Calculated properties

## H-terminated Si(100)-(2×1) (one H per dimer atom), band of the symmetric stretch of H bonded to two B (the lower in wavenumber of 2 such; one mode per cell) at the reacting site after the step Si-H* + B2H6 → Si-B2H5* + H2, 1.2 nm² cell
r²SCAN+rVV10 results
remark: the product may have lower forms
vibrational frequency in the harmonic approximation: 1996 1/cm
harmonic wavenumber with deuterium substituted for hydrogen: 1485 1/cm

## hydroxylated (101) face of α-cristobalite SiO2 with 4.9 OH nm⁻² present as single silanols, band of the bend of OH bonded to Si (mixed with the Si-O stretch of OH bonded to Si; motion of the slab's own bonds; the lower in wavenumber of 2 such; one mode per cell) at the reacting site before the step O-SiMe3* + SiCl4 → O-SiCl3* + SiMe3Cl (earlier: SiMe3(NMe2) binds at O-H and loses NMe2 as HNMe2), 1.6 nm² cell
r²SCAN+rVV10 results
remark: such values missed their lab check in r2SCAN+rVV10
vibrational frequency in the harmonic approximation: 885 1/cm

## 4H-SiC(0001) surface with each topmost Si atom terminated by one OH group, band of the O-H stretch of hydrogen-bonded OH bonded to Si (11 modes per cell) at the reacting site before the step O-H* + HfCl4 → O-HfCl3* + HCl, 1.0 nm² cell
r²SCAN+rVV10 results
remark: an idealized termination
intensity-weighted harmonic frequency ΣI_iω_i/ΣI_i: 3641 1/cm
harmonic wavenumber with deuterium substituted for hydrogen: 2651 1/cm

## zincblende Si0.5Ge0.5 in #216, (H_i + C_Si) complex, an ordered alloy, charge 0, C3v symmetry, local vibrational mode: the 3rd highest of 4, 2-fold degenerate
PBEsol at r²SCAN's lattice results
harmonic vibrational frequency (64-site supercell, single k-point): 558 1/cm

## β-Si3N4(0001) with surface densities of 6.0 nm⁻² for NH2 and 6.0 nm⁻² for NH, band of the symmetric N-H stretch of NH2 bonded to Hf (one mode per cell) at the reacting site before the step N-Hf(NH2)(NMe2)2* + NH3 → N-Hf(NH2)2(NMe2)* + HNMe2 (earlier: Hf(NMe2)4 binds at N-H and loses NMe2 as HNMe2, then NH3 replaces the grafted group's NMe2 with NH2, releasing HNMe2), 1.5 nm² cell
DFT (PBEsol) results
remark: such values missed their lab check in r2SCAN+rVV10
vibrational frequency in the harmonic approximation: 3393 1/cm

## bare Mo(110) surface, band of the bend of CH bonded to two C and two Mo (mixed with the C-C stretch of CH bonded to two C and two Mo; C-C stretch of CH bonded to two C and Mo; the 5th highest in wavenumber of 7 such; one mode per cell) at the reacting site before the step C5H5* → C5H4* + H* (earlier: Cp is adsorbed alone), 1.1 nm² cell
rev-vdW-DF2 results
remark: such values missed their lab check in r2SCAN+rVV10
vibrational frequency in the harmonic approximation: 971 1/cm

## OH-terminated amorphous InGaZnO4 (6.9 OH nm⁻²), gain peak (mostly the O-H stretch of OH bonded to Ga and Mo) in the infrared difference spectrum (after less before, reacting groups only, field normal to the surface, 20 cm-1 line width) of the step O-H* + MoO2Cl2 → O-MoO2Cl* + HCl, 1.2 nm² cell
r²SCAN+rVV10 results
remark: such values missed their lab check in r2SCAN+rVV10; one small patch, and a learned potential made the glass; the product may have lower forms
vibrational frequency in the harmonic approximation: 3788 1/cm

## hydroxylated m-ZrO2(001) with 7.5 bridging OH/nm², band of the Mo-O stretch of O bonded to Mo and Zr (one mode per cell) at the reacting site after the step O-H* + MoO2Cl2 → O-MoO2Cl* + HCl, 1.1 nm² cell
r²SCAN+rVV10 results
remark: such values missed their lab check in r2SCAN+rVV10; the product may have lower forms
vibrational frequency in the harmonic approximation: 879 1/cm
harmonic wavenumber with deuterium substituted for hydrogen: 879 1/cm

## C in #227, (C_i + Si_C) complex, charge +1, C1 but nearly Cs symmetry, local vibrational mode: the 3rd highest of 3, mostly of atoms other than the defect's C
PBEsol at r²SCAN's lattice results
vibrational frequency in the harmonic approximation: 1448 1/cm

## clean Si0.25Ge0.75(001)-2×1, band of the symmetric C-H stretch of CH3 bonded to Si (one mode per cell) at the reacting site after the step SiH3CH3(g) → SiH2CH3* + H* (at the two atoms of one dimer (bare Si and bare Si)), 2.5 nm² cell
rev-vdW-DF2 results
remark: the product may have lower forms
vibrational frequency in the harmonic approximation: 2932 1/cm

## InP, (P_In + O_P) complex, charge +1, C3v symmetry, local vibrational mode: the 2nd highest of 7 found about its light atoms, 2-fold degenerate
r2SCAN meta-GGA results
remark: further local modes may be missing
vibrational frequency in the harmonic approximation: 383 1/cm
harmonic vibrational frequency (64-site supercell, single k-point): 383 1/cm

## c-BN, (H_i + C_B) complex, charge -2, C1 but nearly Cs symmetry, local vibrational mode: the 2nd highest of 3, a bend or wag of H across its bond to C
RPBE at r²SCAN's lattice results
vibrational frequency in the harmonic approximation: 1589 1/cm

## AlN, (N_i + Y_Al) complex, charge -1, Cs symmetry, local vibrational mode: the 2nd highest of 2, mainly a stretch of Al-N
PBEsol at r²SCAN's lattice results
remark: may lie within the host's longitudinal optical band
vibrational frequency in the harmonic approximation: 895 1/cm

## GaAs, (Te_As + C_As) complex, charge 0, Cs symmetry, local vibrational mode: the 3rd highest of 3, mainly a stretch of Ga-C
HSE06 at r²SCAN's lattice results
harmonic vibrational frequency (64-site supercell, single k-point): 563 1/cm

## hydroxylated monoclinic HfO2(-111), with 2.3 terminal OH and 2.3 bridging OH per nm², band of the rock of CH2 bonded to C and Ga (3 modes per cell) at the reacting site after the step O-H* + GaEt3 → O-GaEt2* + C2H6, 1.3 nm² cell
r²SCAN+rVV10 results
remark: such values missed their lab check in r2SCAN+rVV10; the product may have lower forms
intensity-weighted harmonic frequency ΣI_iω_i/ΣI_i: 647 1/cm
harmonic wavenumber with deuterium substituted for hydrogen: 566 1/cm

## Ru(0001) with hcp-site O at one-quarter-monolayer coverage in a (2×2) arrangement, band of the rock of CH3 bonded to C (mixed with the wag of CH2 bonded to C and Zn; the 2nd highest in wavenumber of 4 such; 2 modes per cell) at the reacting site after the step ZnEt2 → ZnEt* + Et*, 1.0 nm² cell
rev-vdW-DF2 results
remark: such values missed their lab check in r2SCAN+rVV10; the product may have lower forms
intensity-weighted harmonic frequency ΣI_iω_i/ΣI_i: 1126 1/cm